- bcc Fe (#229): revPBE Debye temperature from elastic constants 441.6 K; vs experiment: Debye temperature 453 K (calorimetric, heat capacity Debye fit)
- rhombohedral ordered In0.4Ga0.2Al0.4Sb (#160): PET-MAD-S 1.6 (machine-learned potential) Debye temperature from elastic constants 226.1 K
- rhombohedral Sn2SeO3 (#166): WC Debye temperature from elastic constants 343.6 K
- orthorhombic Ga3PAsSb (#44): PET-OMAD-S+D3(BJ) (machine-learned potential) Debye temperature from elastic constants 301.7 K
- rhombohedral Cs2TeCl3Br3 (#160): PBEsol Debye temperature from elastic constants 128.6 K
- zinc-blende HgS: PET-OMat-S (machine-learned potential) Debye temperature from elastic constants 173.1 K; vs experiment: HgS (phase not stated): Debye temperature 152 K (calorimetric, extrapolated to 0 K)
- marcasite FeS2 (Pnnm): PBE Debye temperature from elastic constants 696.9 K; vs experiment: FeS2 (pyrite, Pa-3): Debye temperature 645 K (calorimetric)
- monoclinic InGa4AlN6 (#8): PET-OMat-S (machine-learned potential) Debye temperature from elastic constants 591.7 K
- orthorhombic B2AlSb3 (#20): PET-OMAD-S+D3(BJ) (machine-learned potential) Debye temperature from elastic constants 356.5 K
- MgZn5STe5 (P3m1): r2SCAN Debye temperature from elastic constants 226.4 K
- tetragonal ordered Sc0.5In0.25Al0.25N (#123): vdW-DF-cx Debye temperature from elastic constants 746.8 K
- Cd3BeSe3Te (P3m1): PBEsol Debye temperature from elastic constants 202.0 K
- Ga7P6As (Cm): PET-MAD-S 1.6 (machine-learned potential) Debye temperature from elastic constants 401.7 K
- Ag2Te (I4/mmm): r2SCAN Debye temperature from elastic constants 59.72 K; vs experiment: Ag2Te (α, monoclinic, P21/c): Debye temperature 150 K (80 K)
- rock-salt InN: MACE-MPA-0 (machine-learned potential) Debye temperature from elastic constants 475.9 K; vs experiment: InN (P63mc): Debye temperature 660 K (298 K)
- tetragonal ZrNbC2 (#123): vdW-DF Debye temperature from elastic constants 724.2 K
- ε-ZrH2 (#139): PBEsol Debye temperature from elastic constants 388.7 K
- orthorhombic GaAlNP (#26): PET-OMat-S (machine-learned potential) Debye temperature from elastic constants 564.2 K
- Cu3Au-type MnPt3: PBE Debye temperature from elastic constants 306.9 K
- cubic MnZn3 (#221): PBEsol (remark: not the ground state) Debye temperature from elastic constants 384.5 K
- tetragonal GeZrN2 (#123): PBEsol Debye temperature from elastic constants 511.8 K
- monoclinic Ge5Si (#10): SevenNet-l3i5 (machine-learned potential) Debye temperature from elastic constants 304.0 K
- Pd (Fm-3m): EAM (force field) Debye temperature from elastic constants 244.9 K; vs experiment: Debye temperature 275 K (fcc, 298 K, calorimetric)
- α-Ti (#194): PBE Debye temperature from elastic constants 403.7 K; vs experiment: Debye temperature 420 K (hcp, determined near 4 K)